Computed values

hybrid DFT (HSE06) gives Ga2Ni4Y2Sr(110) (C2/m, monoclinic) (7.6 Å film) a calculated electronic band gap of 0.00 eV.
DFT (r2SCAN) predicts that PbFe2Ba3O9 (P-3m1, trigonal) has a net spin moment of 0.53 Bohr magnetons per atom.
DFT (PBEsol) gives the point defect Zn_Co in CoScCa3O6 (R-3c, rhombohedral) (1 in 4) a lattice parameter along the a axis of 9.129 Å, a cell parameter along the c axis of 10.50 Å, an average bond length at the dopant site (6 nearest neighbors) of 2.069 Å and a change in average atomic volume of 1.595 %.
DFT (PBEsol) gives the point defect v_Cd^{0} in pyrite-type CdSe2 (Pa-3, cubic) (24-atom cell) a calculated largest energy gap near the Fermi level of 0.550 eV and a calculated energy gap between occupied and unoccupied states of 0.000 eV.
DFT (PBEsol) gives Ga3NPSb(100) (Imm2, orthorhombic) (7.3 Å film) an average DOS within approximately ±0.2 eV of the Fermi level of 0.138 states/eV per atom.
SevenNet-0 (machine-learned potential) predicts that InRh2Mg (Cmcm, orthorhombic) has a Voigt–Reuss–Hill shear modulus of 45.11 GPa, an isotropic Young's modulus in the Voigt–Reuss–Hill (VRH) scheme of 122.4 GPa, a highest zone-center phonon frequency of the computed cell of 271.1 cm^-1, a VRH Poisson's ratio of 0.357, a longitudinal acoustic velocity (polycrystalline average) of 4.785 km s⁻¹ and a transverse sound velocity vt of the polycrystalline aggregate of 2.258 km s⁻¹.
BEEF-vdW gives TaMo2TiS8 (P-6m2, hexagonal) an average DOS within approximately ±0.4 eV of the Fermi level of 0.329 states/eV per atom.
DFT (r2SCAN) predicts that C38-type AlMnGe has an average DOS within approximately ±0.4 eV of the Fermi level of 0.346 states/eV per atom, a spin polarization P close to the Fermi level of 31.97 % and a largest local spin magnetic moment μ_spin of 2.626 μB. As measured, AlMnGe (P4/nmm) has an ordered moment of 1.7 μB (Cu2Sb type, for Mn, M(I) site).